Relaxed structures from a DFT study of Bi on Se's site in Zn4SeS3 (P-43m)

They can include metastable forms and reference structures, such as a clean host or a free molecule. Learned potentials proposed many of the starting structures, and made any amorphous part.

A periodic cell (BiS18Se5Zn24, charge -1), relaxed in r2SCAN:
48
Lattice="-5.4591 -5.4591 5.4591 -5.4591 5.4591 5.4591 -5.4591 0 -10.9182" pbc="T T T"
Zn -6.838 1.374 -6.897
Zn -9.53 -1.4 -6.844
Se -5.431 0.002 -5.493
S -8.134 2.671 -5.461
S -8.141 -2.674 -5.448
Zn -6.824 -1.361 -4.064
Zn -9.518 1.409 -4.065
Zn -9.459 -3.985 -3.993
S -13.609 -0.009 -2.756
S -2.774 0.005 -2.785
S -10.91 -2.667 -2.684
S -5.461 -2.722 -2.725
S -8.179 0.008 -2.73
S -10.914 2.665 -2.676
Zn -6.848 -4.041 -1.37
Zn -4.033 -1.407 -1.411
Zn -9.526 -1.349 -1.377
Zn -12.337 1.375 -1.367
Zn -6.853 1.414 -1.417
Zn -9.507 4.041 -1.419
Se -5.446 0.006 -0.051
S -8.188 -2.692 -0.002
Se -10.929 0.006 0.046
S -8.187 2.713 -0.004
Zn -9.529 -4.041 1.366
Zn -12.344 -1.406 1.407
Zn -6.85 -1.349 1.373
Zn -9.522 1.415 1.411
Zn -4.04 1.378 1.363
Zn -6.87 4.042 1.415
S -10.914 -2.72 2.72
S -5.465 -2.668 2.679
S -8.198 0.008 2.725
S -5.463 2.668 2.673
S -13.602 0.005 2.78
S -2.769 -0.007 2.751
Zn -6.918 -3.988 3.988
Zn -4.002 3.977 3.999
Zn -9.552 -1.362 4.061
Zn -6.858 1.407 4.061
S -8.234 -2.675 5.443
Se -10.945 0.002 5.488
Se -5.457 0.006 5.457
S -8.242 2.67 5.454
Bi -5.459 5.459 5.457
Zn -6.845 -1.399 6.84
Zn -9.538 1.375 6.894
Zn -6.917 3.976 6.917

A periodic cell (BiS18Se5Zn24, charge +1, atomic moments summing to 1.5 μB), relaxed in r2SCAN with forces of up to 0.11 eV/Å left:
48
Lattice="-5.4591 -5.4591 5.4591 -5.4591 5.4591 5.4591 -5.4591 0 -10.9182" pbc="T T T"
Zn -6.83 1.356 -6.872
S -8.13 -2.691 -5.494
Se -5.43 -0.012 -5.475
S -8.124 2.691 -5.464
Zn -12.269 -1.406 -4.104
Zn -9.505 1.406 -4.07
Zn -6.826 -1.364 -4.048
Zn -9.279 -3.903 -3.92
S -13.56 0.016 -2.797
S -2.777 -0.025 -2.757
S -10.915 2.754 -2.762
S -10.903 -2.742 -2.741
S -8.185 0.006 -2.739
S -5.454 2.727 -2.727
Zn -14.76 -1.464 -1.514
Zn -6.841 -4.037 -1.378
Zn -9.5 -1.384 -1.399
Zn -4.093 -1.408 -1.395
Zn -12.276 1.395 -1.415
Zn -6.861 1.4 -1.404
Zn -9.507 4.04 -1.399
S -8.189 -2.723 -0.001
Se -10.905 0 -0.007
Se -5.472 -0.003 0.001
S -8.187 2.717 -0.003
Zn -9.538 -4.037 1.375
Zn -12.284 -1.41 1.389
Zn -6.874 -1.388 1.399
Zn -9.515 1.401 1.4
Zn -4.103 1.396 1.409
Zn -6.87 4.041 1.396
Zn -1.618 -1.465 1.512
S -5.472 -2.75 2.742
S -8.191 0.007 2.733
S -10.922 2.725 2.722
S -13.6 -0.025 2.751
S -2.813 0.016 2.787
S -5.461 2.752 2.753
Zn -7.102 -3.91 3.928
Zn -9.551 -1.362 4.045
Zn -4.109 -1.405 4.096
Zn -6.87 1.406 4.063
S -8.251 -2.69 5.488
Se -10.946 -0.009 5.47
Se -5.458 0.027 5.457
S -8.247 2.697 5.456
Bi -5.459 5.437 5.455
Zn -9.544 1.359 6.866

A periodic cell (BiS18Se5Zn24, charge +3), relaxed in r2SCAN:
48
Lattice="-5.4591 -5.4591 5.4591 -5.4591 5.4591 5.4591 -5.4591 0 -10.9182" pbc="T T T"
Zn -6.988 1.266 -6.754
Zn -9.643 -1.487 -6.702
S -8.057 -2.678 -5.479
Se -5.422 -0.002 -5.494
S -8.227 2.725 -5.415
Zn -6.729 -1.358 -4.036
Zn -9.588 1.382 -4.041
Zn -8.944 -3.743 -3.749
S -11.039 -3.055 -2.904
S -2.741 -0.063 -2.78
S -8.154 0.013 -2.793
S -10.935 2.769 -2.755
S -13.66 0.007 -2.677
Zn -4.065 -1.441 -1.376
Zn -12.23 1.393 -1.412
Zn -6.849 1.428 -1.44
Zn -9.524 4.028 -1.395
Zn -9.222 -1.216 -1.224
Se -5.45 0.028 -0.08
S -8.121 -2.796 -0.021
Se -10.888 -0.044 -0.036
S -8.185 2.702 -0.036
Zn -9.53 -4.076 1.339
Zn -6.83 -1.337 1.29
Zn -6.866 4.019 1.332
Zn -12.262 -1.429 1.358
Zn -9.491 1.385 1.38
Zn -4.196 1.283 1.506
Zn -1.599 -1.394 1.585
S -5.4 -2.65 2.601
S -10.886 -2.76 2.681
S -8.137 -0.015 2.699
S -10.875 2.692 2.726
S -13.565 -0.069 2.755
S -5.522 2.735 2.766
S -2.946 -0.056 2.919
Zn -7.117 -3.74 3.464
Zn -3.83 3.788 3.822
Zn -9.576 -1.331 3.887
Zn -12.186 1.34 4.086
Zn -6.883 1.372 4.11
S -8.094 -2.978 5.529
Se -10.827 -0.084 5.484
Se -5.531 -0.032 5.529
S -8.168 2.747 5.48
Bi -5.959 -4.676 5.89
Zn -9.474 1.382 6.821
Zn -6.901 -1.38 6.889

A periodic cell (BiS18Se5Zn24, charge +3, atomic moments summing to 1.4 μB), relaxed in r2SCAN:
48
Lattice="-5.4591 -5.4591 5.4591 -5.4591 5.4591 5.4591 -5.4591 0 -10.9182" pbc="T T T"
Zn -9.258 3.796 -7.115
Zn -6.918 1.28 -6.849
S -8.064 -2.672 -5.53
Se -5.409 0.024 -5.516
S -8.163 2.711 -5.468
Se -10.945 0.004 -5.429
Bi -11.186 -5.018 -5.011
Zn -6.736 -1.344 -4.073
Zn -9.52 1.383 -4.078
Zn -8.899 -3.792 -3.795
S -11.072 -3.13 -3.138
S -8.135 0.019 -2.795
S -13.628 0.006 -2.721
S -2.765 -0.029 -2.748
S -10.866 2.736 -2.738
Zn -4.09 -1.393 -1.382
Zn -12.228 1.366 -1.422
Zn -6.834 1.431 -1.425
Zn -9.476 4.052 -1.376
Zn -9.145 -1.134 -1.147
S -8.128 -2.771 0.016
Se -10.89 -0.029 -0.027
Se -5.492 -0.006 -0.017
S -8.183 2.701 -0.014
Zn -9.535 -4.051 1.379
Zn -12.246 -1.441 1.367
Zn -6.843 -1.377 1.414
Zn -9.505 1.404 1.402
Zn -4.184 1.396 1.397
Zn -6.897 4.057 1.363
Zn -1.696 -1.686 1.69
S -10.898 -2.74 2.703
S -5.457 -2.749 2.742
S -8.181 0.005 2.721
S -10.892 2.734 2.715
S -13.513 -0.06 2.777
S -2.872 -0.03 2.762
S -5.521 2.763 2.77
Zn -7.183 -3.801 3.79
Zn -9.583 -1.333 3.987
Zn -4.153 -1.429 4.138
Zn -12.199 1.414 4.096
Zn -6.884 1.371 4.078
S -8.332 -2.702 5.444
Se -10.914 -0.028 5.488
S -8.22 2.709 5.462
Zn -6.941 -1.385 6.757
Zn -9.552 1.358 6.852

A periodic cell (BiS18Se5Zn24, atomic moments summing to 0.8 μB), relaxed in r2SCAN:
48
Lattice="-5.4591 -5.4591 5.4591 -5.4591 5.4591 5.4591 -5.4591 0 -10.9182" pbc="T T T"
Zn -6.851 1.394 -6.877
Bi -10.912 -5.451 -5.463
Se -5.471 -0.013 -5.492
S -8.16 2.727 -5.472
S -8.171 -2.728 -5.448
Zn -6.851 -1.385 -4.059
Zn -9.514 1.421 -4.073
Zn -9.373 -4.046 -3.905
S -13.549 0.017 -2.807
S -2.821 -0.025 -2.829
S -10.896 -2.713 -2.709
S -5.465 -2.727 -2.728
S -8.189 0.014 -2.745
S -10.917 2.727 -2.718
Zn -9.513 -1.363 -1.394
Zn -4.066 -1.401 -1.408
Zn -12.302 1.394 -1.384
Zn -6.859 1.406 -1.417
Zn -9.506 4.046 -1.395
Zn -6.817 -4.034 -1.343
S -8.189 -2.702 -0.002
Se -10.912 0.007 0.02
Se -5.465 0.001 -0.024
S -8.187 2.709 -0.002
Zn -9.562 -4.035 1.339
Zn -12.312 -1.401 1.401
Zn -6.862 -1.369 1.396
Zn -9.516 1.408 1.414
Zn -4.075 1.393 1.375
Zn -6.866 4.045 1.392
Zn -1.545 -1.416 1.54
S -10.912 -2.727 2.723
S -5.479 -2.723 2.711
S -8.186 0.014 2.739
S -5.456 2.721 2.706
S -13.555 -0.024 2.823
S -2.823 0.019 2.8
Zn -7.018 -4.047 3.912
Zn -9.531 -1.38 4.054
Zn -4.104 -1.428 4.1
Zn -6.858 1.421 4.065
S -8.211 -2.721 5.442
Se -10.906 -0.006 5.488
Se -5.457 0.02 5.455
S -8.211 2.73 5.464
Zn -6.811 -1.428 6.811
Zn -9.52 1.394 6.875
Zn -9.379 -1.414 9.377

A periodic cell (BiS18Se5Zn24, charge +2, atomic moments summing to 0.7 μB), relaxed in r2SCAN:
48
Lattice="-5.4591 -5.4591 5.4591 -5.4591 5.4591 5.4591 -5.4591 0 -10.9182" pbc="T T T"
S -8.232 -0.021 -8.12
Zn -9.554 -1.387 -6.809
Zn -6.855 1.336 -6.832
S -8.168 -2.738 -5.491
S -8.177 2.704 -5.469
Se -10.913 -0.006 -5.439
Se -5.429 -0.04 -5.43
Zn -9.524 1.402 -4.063
Zn -6.85 -1.4 -4.021
Zn -9.302 -3.802 -3.853
S -13.592 -0.007 -2.767
S -10.959 -2.756 -2.73
S -8.197 0.001 -2.749
S -10.913 2.73 -2.722
S -5.506 2.767 -2.708
S -2.3 -0.212 -2.3
Zn -6.859 -4.07 -1.428
Zn -9.537 -1.358 -1.431
Zn -12.283 1.362 -1.406
Zn -6.887 1.381 -1.401
Zn -9.509 4.032 -1.386
Zn -4.048 -1.523 -1.318
Se -5.431 -0.012 -0.082
S -8.177 -2.703 -0.048
Se -10.913 -0.01 0.007
S -8.186 2.721 0.012
Zn -9.787 -3.744 1.143
Zn -6.863 -1.319 1.32
Zn -12.345 -1.384 1.362
Zn -4.036 1.289 1.358
Zn -9.516 1.394 1.394
Zn -6.78 3.933 1.414
Zn -1.622 -1.561 1.57
S -5.429 -2.647 2.649
S -13.689 -0.017 2.702
S -8.204 -0.025 2.707
S -5.413 2.574 2.696
S -10.903 2.715 2.726
Zn -7.139 -3.522 3.784
Zn -9.593 -1.309 4.052
Zn -6.864 1.323 4.054
Bi -5.817 5.234 5.109
S -8.281 -2.648 5.491
Se -11.011 -0.013 5.481
S -8.231 2.565 5.504
Zn -6.835 -1.385 6.832
Zn -9.576 1.29 6.885
Zn -9.348 -1.547 9.317

A periodic cell (BiS18Se5Zn24, charge +2, atomic moments summing to 2.2 μB), relaxed in r2SCAN:
48
Lattice="-5.4591 -5.4591 5.4591 -5.4591 5.4591 5.4591 -5.4591 0 -10.9182" pbc="T T T"
Zn -9.544 -1.381 -6.829
Zn -6.813 1.374 -6.845
S -8.157 -2.706 -5.478
Se -5.448 -0.013 -5.464
S -8.159 2.71 -5.446
Zn -9.503 1.373 -4.058
Zn -6.824 -1.368 -4.03
Zn -9.263 -3.82 -3.813
S -2.762 -0.018 -2.753
S -10.924 -2.698 -2.711
S -8.181 0.004 -2.731
S -10.889 2.714 -2.714
S -5.459 2.724 -2.734
Zn -6.827 -4.04 -1.369
Zn -9.486 -1.359 -1.367
Zn -4.104 -1.397 -1.403
Zn -12.283 1.371 -1.369
Zn -6.865 1.414 -1.408
Zn -9.501 4.062 -1.373
S -8.191 -2.734 -0.003
Se -10.9 0.005 0.017
Se -5.475 0.001 -0.019
S -8.189 2.725 -0.004
Zn -9.551 -4.039 1.367
Zn -12.274 -1.395 1.397
Zn -6.892 -1.363 1.362
Zn -9.508 1.414 1.408
Zn -4.091 1.371 1.361
Zn -6.876 4.061 1.368
S -5.449 -2.697 2.707
S -8.194 0 2.727
S -2.744 0.021 2.742
S -10.92 2.721 2.727
S -5.486 2.713 2.708
S -13.612 -0.017 2.75
Zn -7.114 -3.817 3.809
Zn -3.826 3.815 3.824
Zn -9.555 -1.37 4.026
Zn -6.877 1.376 4.053
S -8.216 2.715 5.443
Bi -5.458 -5.439 5.455
S -8.217 -2.701 5.474
Se -10.928 -0.016 5.46
Se -5.46 0.023 5.454
Zn -6.829 -1.379 6.827
Zn -9.564 1.375 6.839
Zn -7.089 3.819 7.09
S -8.175 0.023 8.171

A periodic cell (BiS18Se5Zn24, charge +5), relaxed in r2SCAN with forces of up to 0.16 eV/Å left:
48
Lattice="-5.4591 -5.4591 5.4591 -5.4591 5.4591 5.4591 -5.4591 0 -10.9182" pbc="T T T"
Zn -9.649 -1.581 -6.687
Zn -6.883 1.393 -6.634
S -8.084 -2.734 -5.506
Se -5.422 -0.033 -5.496
S -8.237 2.772 -5.433
Zn -6.734 -1.393 -4.038
Zn -9.493 1.363 -4.047
Zn -8.925 -3.719 -3.691
Zn -12.673 3.44 -3.697
S -10.98 -2.884 -2.874
S -2.746 -0.056 -2.787
S -8.127 -0.015 -2.794
S -5.446 2.672 -2.796
S -13.619 0.042 -2.718
S -10.845 2.697 -2.703
Zn -4.108 -1.401 -1.448
Zn -12.191 1.318 -1.361
Zn -6.85 1.419 -1.44
Zn -9.46 4.065 -1.373
Zn -9.142 -1.182 -1.154
Se -5.468 -0.013 -0.073
S -8.097 -2.809 0.011
Se -10.854 -0.067 0.002
S -8.167 2.704 -0.046
Bi -0.957 0.832 0.917
Zn -9.532 -4.082 1.33
Zn -6.807 -1.389 1.338
Zn -6.885 4.028 1.324
Zn -12.263 -1.429 1.366
Zn -9.472 1.413 1.36
Zn -4.338 1.4 1.407
S -5.371 -2.747 2.666
S -13.557 -0.061 2.75
S -8.119 -0.01 2.664
S -2.688 0.021 2.656
S -10.88 2.673 2.711
S -5.519 2.782 2.774
Zn -7.219 -3.704 3.473
Zn -9.721 -1.188 3.715
Zn -6.879 1.366 4.041
Zn -12.196 1.354 4.091
Se -5.406 0.044 5.407
S -8.223 2.702 5.397
S -8.084 -2.855 5.518
Se -10.864 -0.104 5.456
Zn -6.821 -1.21 6.821
Zn -9.512 1.308 6.771
Zn -9.261 -1.632 9.242

A periodic cell (BiS18Se5Zn24, charge +4, atomic moments summing to 0.7 μB), relaxed in r2SCAN:
48
Lattice="-5.4591 -5.4591 5.4591 -5.4591 5.4591 5.4591 -5.4591 0 -10.9182" pbc="T T T"
Zn -9.619 -1.465 -6.725
Zn -6.954 1.295 -6.721
S -8.098 -2.709 -5.487
Se -5.425 -0.024 -5.496
S -8.226 2.733 -5.429
Zn -6.743 -1.378 -4.042
Zn -9.548 1.372 -4.047
Zn -8.89 -3.725 -3.68
S -10.999 -2.976 -2.871
S -2.75 -0.076 -2.799
S -8.142 0.003 -2.792
S -5.43 2.687 -2.787
S -13.659 0.022 -2.685
S -10.899 2.745 -2.743
Zn -4.085 -1.424 -1.408
Zn -12.231 1.375 -1.394
Zn -6.847 1.421 -1.44
Zn -9.499 4.034 -1.385
Zn -9.185 -1.198 -1.19
Se -5.457 0.006 -0.077
S -8.11 -2.802 -0.005
Se -10.879 -0.044 -0.031
S -8.179 2.695 -0.046
Zn -9.533 -4.084 1.327
Zn -12.258 -1.437 1.349
Zn -6.81 -1.369 1.316
Zn -6.871 4.007 1.32
Zn -9.483 1.4 1.367
Zn -4.228 1.297 1.474
Zn -1.703 -1.657 1.699
S -5.394 -2.704 2.661
S -8.12 -0.004 2.676
S -10.883 2.684 2.718
S -13.549 -0.083 2.764
S -2.867 -0.038 2.845
S -5.512 2.741 2.751
Zn -7.205 -3.722 3.439
Zn -9.687 -1.203 3.768
Zn -3.825 3.793 3.806
Zn -12.189 1.346 4.096
Zn -6.874 1.377 4.079
S -8.181 2.74 5.443
S -8.057 -2.974 5.541
Se -10.84 -0.082 5.488
Se -5.498 -0.003 5.491
Bi -6.057 -4.598 6.046
Zn -9.489 1.368 6.809
Zn -6.885 -1.31 6.878

A periodic cell (BiS18Se5Zn24, charge +4, atomic moments summing to 0.7 μB), relaxed in r2SCAN with forces of up to 0.12 eV/Å left:
48
Lattice="-5.4591 -5.4591 5.4591 -5.4591 5.4591 5.4591 -5.4591 0 -10.9182" pbc="T T T"
Zn -7.06 -1.528 -9.309
S -8.216 -0.005 -8.074
Zn -9.215 3.779 -7.03
Zn -9.494 -1.4 -6.718
Zn -6.844 1.321 -6.718
S -8.176 -2.785 -5.43
Se -5.438 -0.069 -5.373
Se -10.929 -0.049 -5.388
S -8.184 2.687 -5.367
Zn -12.279 -1.386 -3.957
Zn -6.881 -1.406 -3.992
Zn -9.547 1.357 -4.009
Zn -4.262 1.486 -4.036
Zn -9.246 -3.832 -3.747
S -10.955 -2.817 -2.667
S -8.208 -0.029 -2.687
S -10.926 2.746 -2.724
S -13.627 0.005 -2.646
S -2.68 -0.031 -2.595
S -5.518 2.755 -2.646
Zn -9.584 -1.368 -1.423
Zn -6.918 1.387 -1.372
Zn -12.235 1.384 -1.334
Zn -9.541 4.008 -1.337
Zn -4.221 -1.574 -1.246
Se -5.436 0.056 -0.01
S -8.155 -2.786 0.08
Se -10.898 -0.038 0.052
S -8.218 2.689 0.052
Zn -12.32 -1.389 1.419
Zn -6.838 -1.226 1.405
Zn -9.532 1.371 1.447
Zn -6.827 3.874 1.405
Zn -6.813 -4.099 1.531
Zn -4.139 1.336 1.542
S -5.387 -2.681 2.652
S -13.68 -0.071 2.773
S -8.192 -0.002 2.791
S -10.947 2.681 2.755
S -5.476 2.719 2.86
Zn -9.405 -1.527 3.989
Zn -12.293 1.308 4.006
Zn -6.84 1.313 4.132
Bi -6.638 -4.667 4.869
Se -10.863 -0.075 5.505
S -8.138 2.714 5.458
S -8.209 -2.779 5.624
Zn -9.376 1.384 6.872

A periodic cell (BiS18Se5Zn24, charge +3), relaxed in r2SCAN with forces of up to 0.17 eV/Å left:
48
Lattice="-5.4591 -5.4591 5.4591 -5.4591 5.4591 5.4591 -5.4591 0 -10.9182" pbc="T T T"
Zn -6.974 -1.477 -9.315
Zn -9.591 -1.424 -6.758
Zn -6.971 1.268 -6.85
S -7.986 -2.552 -5.476
Se -5.387 0.1 -5.498
S -8.267 2.668 -5.474
Bi -10.609 -5.21 -4.764
Zn -6.689 -1.226 -4.043
Zn -9.611 1.355 -4.032
Zn -8.789 -3.347 -3.554
S -11.046 -3.105 -3.054
S -5.436 -2.696 -2.727
S -13.634 -0.038 -2.731
S -8.178 0.019 -2.748
S -2.771 -0.016 -2.7
S -10.977 2.612 -2.654
S -5.53 2.745 -2.707
Zn -6.892 1.434 -1.362
Zn -4.066 -1.38 -1.312
Zn -12.335 1.313 -1.339
Zn -9.627 3.958 -1.347
Zn -6.596 -3.781 -1.123
Zn -9.245 -1.126 -1.124
Se -5.529 -0.01 0.007
S -8.245 2.717 0.021
S -8.183 -2.716 0.094
Se -10.965 -0.053 0.057
Zn -12.365 -1.493 1.355
Zn -4.184 1.346 1.439
Zn -9.528 1.365 1.432
Zn -6.94 4.058 1.397
Zn -9.573 -4.028 1.475
Zn -6.824 -1.352 1.509
S -13.996 -0.133 2.45
S -5.444 -2.78 2.784
S -8.22 -0.005 2.781
S -2.895 -0.043 2.789
S -5.567 2.737 2.759
Zn -7.171 -3.792 3.812
Zn -3.849 3.789 3.765
Zn -9.584 -1.386 4.047
Zn -6.931 1.398 4.13
S -8.301 -2.77 5.486
Se -10.955 -0.033 5.496
Se -5.518 -0.013 5.482
S -8.21 2.749 5.523
Zn -6.898 -1.431 6.773
Zn -9.518 1.364 6.865

A periodic cell (BiS18Se5Zn24, charge +3), relaxed in r2SCAN with forces of up to 0.11 eV/Å left:
48
Lattice="-5.4591 -5.4591 5.4591 -5.4591 5.4591 5.4591 -5.4591 0 -10.9182" pbc="T T T"
S -8.256 -0.034 -8.022
Zn -9.239 3.768 -7.03
Zn -9.556 -1.432 -6.721
Zn -6.884 1.299 -6.72
S -8.207 -2.791 -5.42
Se -10.947 -0.058 -5.362
Se -5.442 -0.068 -5.36
S -8.192 2.697 -5.355
Zn -12.296 -1.427 -3.965
Zn -6.904 -1.407 -3.995
Zn -9.595 1.398 -3.982
Zn -4.231 1.455 -4.014
Zn -9.233 -3.853 -3.721
S -10.995 2.819 -2.778
S -8.234 -0.023 -2.686
S -5.496 2.762 -2.655
S -10.951 -2.834 -2.648
S -13.641 -0.013 -2.646
S -2.636 -0.057 -2.537
Zn -9.575 -1.391 -1.396
Zn -12.258 1.436 -1.387
Zn -6.933 1.411 -1.393
Zn -9.581 3.992 -1.357
Zn -4.22 -1.591 -1.232
Se -5.425 0.107 -0.061
Se -10.917 -0.011 0.013
S -8.245 2.685 0.048
S -8.137 -2.808 0.095
Zn -6.831 -1.171 1.343
Zn -12.297 -1.379 1.404
Zn -1.527 -1.246 1.351
Zn -6.87 3.877 1.43
Zn -9.547 1.354 1.453
Zn -4.116 1.316 1.571
Zn -6.775 -4.073 1.679
S -5.319 -2.546 2.49
S -13.663 -0.092 2.792
S -8.206 -0.029 2.788
S -10.969 2.673 2.762
S -5.493 2.7 2.858
Zn -9.373 -1.569 4.053
Zn -12.278 1.278 4.052
Zn -6.865 1.301 4.143
Bi -6.429 -4.766 4.941
S -8.156 2.681 5.447
Se -10.881 -0.106 5.541
S -8.153 -2.875 5.633
Zn -9.367 1.382 6.854

A periodic cell (BiS18Se5Zn24, charge +5), relaxed in r2SCAN with forces of up to 0.20 eV/Å left:
48
Lattice="-5.4591 -5.4591 5.4591 -5.4591 5.4591 5.4591 -5.4591 0 -10.9182" pbc="T T T"
S -8.16 0.005 -8.147
Zn -9.194 3.753 -7.016
Zn -9.4 -1.307 -6.695
Zn -6.814 1.332 -6.734
S -8.187 -2.794 -5.435
Se -5.442 -0.083 -5.396
Se -10.914 -0.043 -5.397
S -8.166 2.66 -5.366
Zn -4.316 1.5 -4.073
Zn -12.269 -1.359 -3.957
Zn -6.868 -1.416 -4.002
Zn -9.509 1.331 -4.001
Zn -9.25 -3.839 -3.743
Zn -12.529 3.749 -3.669
S -10.959 -2.804 -2.694
S -8.185 -0.051 -2.686
S -10.86 2.672 -2.652
S -13.611 -0.003 -2.608
S -2.701 0.013 -2.639
S -5.541 2.718 -2.624
Zn -9.633 -1.321 -1.468
Zn -12.211 1.35 -1.271
Zn -6.922 1.34 -1.336
Zn -9.501 4.02 -1.321
Zn -4.212 -1.559 -1.239
S -8.198 -2.76 0.052
Se -10.881 -0.063 0.099
Se -5.457 -0.011 0.055
S -8.198 2.686 0.059
Zn -6.88 -4.12 1.339
Zn -12.32 -1.421 1.431
Zn -6.989 -1.211 1.407
Zn -9.523 1.392 1.446
Zn -6.806 3.861 1.406
Zn -4.149 1.334 1.524
S -5.505 -2.806 2.801
S -13.669 -0.072 2.765
S -8.212 0.043 2.841
S -10.922 2.706 2.753
S -5.46 2.721 2.863
Zn -9.456 -1.507 3.946
Zn -12.283 1.326 3.95
Zn -6.828 1.353 4.168
Bi -6.564 -4.387 4.626
Se -10.866 -0.063 5.498
S -8.144 2.747 5.518
S -8.244 -2.715 5.588
Zn -9.355 1.305 6.874

A periodic cell (BiS18Se5Zn24, charge +3), relaxed in r2SCAN with forces of up to 0.10 eV/Å left:
48
Lattice="-5.4591 -5.4591 5.4591 -5.4591 5.4591 5.4591 -5.4591 0 -10.9182" pbc="T T T"
S -8.16 0.03 -8.171
Zn -9.242 3.765 -7.045
Zn -6.836 1.426 -6.789
Zn -9.337 -1.309 -6.675
Se -5.537 -0.072 -5.483
S -8.129 -2.743 -5.386
Se -10.906 -0.038 -5.397
S -8.192 2.704 -5.363
Zn -9.701 -3.984 -4.154
Zn -4.303 1.368 -4.08
Zn -6.834 -1.431 -3.982
Zn -9.508 1.335 -4.002
Zn -12.235 -1.351 -3.872
Zn -12.548 3.75 -3.698
S -2.929 -0.164 -2.932
S -8.159 -0.039 -2.688
S -10.874 2.676 -2.666
S -5.489 2.724 -2.65
S -10.888 -2.698 -2.581
S -13.623 0.027 -2.596
Zn -9.524 -1.322 -1.363
Zn -6.864 1.345 -1.37
Zn -9.494 4.077 -1.37
Zn -4.097 -1.45 -1.321
Zn -12.234 1.393 -1.246
S -8.229 2.635 -0.033
S -8.149 -2.802 0.112
Se -10.891 -0.046 0.12
Se -5.438 -0.022 0.065
Zn -6.931 3.893 1.34
Zn -6.939 -1.263 1.444
Zn -12.356 -1.368 1.495
Zn -9.524 1.401 1.462
Zn -4.101 1.389 1.462
Zn -6.881 -4.158 1.645
S -13.779 0.038 2.674
S -8.201 0.011 2.847
S -10.908 2.704 2.792
S -5.494 2.732 2.787
S -5.412 -2.855 2.929
Zn -9.393 -1.564 4.046
Zn -12.361 1.343 3.953
Zn -6.814 1.36 4.145
Bi -6.245 -4.491 4.924
Se -10.908 -0.056 5.472
S -8.164 2.721 5.504
S -8.083 -2.736 5.657
Zn -9.417 1.313 6.88

A periodic cell (BiS36Se11Zn48, charge -1), relaxed in r2SCAN:
96
Lattice="5.4591 10.9182 5.4591 5.4591 5.4591 -10.9182 -5.4591 10.9182 -5.4591" pbc="T T T"
Zn 1.454 17.846 -14.92
Zn 1.396 14.977 -12.335
Se 0.011 10.914 -10.917
S 2.731 13.637 -10.924
Se 0.003 16.382 -10.924
S 2.739 19.117 -10.903
Zn 4.054 9.5 -9.527
Zn 1.408 12.315 -9.516
Zn -1.403 14.974 -9.537
Zn 4.056 14.956 -9.53
Zn 1.407 17.774 -9.519
Zn 4.06 20.456 -9.513
S 2.722 10.911 -8.189
S -0.003 13.642 -8.204
S 5.452 13.633 -8.192
S 2.737 16.365 -8.2
S 5.453 19.106 -8.204
S 2.709 21.824 -8.178
S 5.46 8.247 -8.131
S 5.457 24.509 -8.135
Zn 4.053 6.857 -6.878
Zn 1.381 9.516 -6.861
Zn -1.42 12.314 -6.861
Zn 4.049 12.306 -6.87
Zn 1.398 14.959 -6.884
Zn 6.868 14.969 -6.868
Zn 4.076 17.757 -6.875
Zn 1.386 20.417 -6.854
Zn 6.84 20.447 -6.875
Zn 6.868 9.55 -6.827
Zn 4.046 23.205 -6.835
S 2.712 8.183 -5.46
Se -0.005 10.924 -5.454
S 2.726 13.64 -5.467
S 8.129 13.593 -5.453
S -2.674 13.705 -5.456
Se 0.018 16.37 -5.494
Se 5.467 16.366 -5.463
S 2.745 19.089 -5.483
S 8.14 19.147 -5.464
S 2.722 24.551 -5.453
Se 0.001 5.456 -5.449
Se 5.423 10.911 -5.442
Zn -1.417 9.518 -4.064
Zn 4.034 9.5 -4.061
Zn -1.367 15.008 -4.051
Zn 4.066 14.959 -4.074
Zn 1.412 17.75 -4.097
Zn 6.878 17.767 -4.06
Zn 4.088 20.411 -4.089
Zn 1.401 6.855 -4.05
Zn 1.402 12.316 -4.05
Zn 6.822 12.291 -4.048
Zn 9.456 14.91 -3.993
S 0.007 19.051 -2.789
S 2.785 21.824 -2.783
S 2.729 5.451 -2.736
S -0.006 8.178 -2.727
S 5.451 8.18 -2.734
S -2.681 10.926 -2.681
S 2.719 10.906 -2.721
S 5.437 13.631 -2.715
S 0.017 13.66 -2.719
S -2.717 16.385 -2.718
S 2.742 16.366 -2.75
S 8.133 16.366 -2.675
S 5.465 19.094 -2.735
Zn 1.466 20.369 -1.464
Zn 1.391 4.04 -1.404
Zn -1.396 6.837 -1.396
Zn 4.05 6.846 -1.41
Zn 1.389 9.497 -1.402
Zn -1.374 12.325 -1.375
Zn 4.048 12.297 -1.383
Zn 1.408 14.999 -1.398
Zn 6.83 14.952 -1.371
Zn 4.084 17.747 -1.413
Zn -1.39 17.804 -1.39
Se 0.005 5.447 0.006
S 2.727 8.175 -0.006
Se -0.002 10.898 -0.002
Se 5.458 10.907 0.007
S 2.717 13.647 -0.007
Se 0.003 16.387 0.003
S 2.784 19.05 -0.003
Bi 0.005 21.823 0.004
Zn 1.407 6.849 1.407
Zn 4.054 9.509 1.408
Zn 1.377 12.31 1.375
Zn 6.859 12.306 1.421
Zn 4.044 14.989 1.38
Zn 1.404 17.788 1.403
S 2.683 10.912 2.681
S 5.455 13.689 2.68
S 2.728 16.375 2.727
Zn 4.006 12.369 4.005
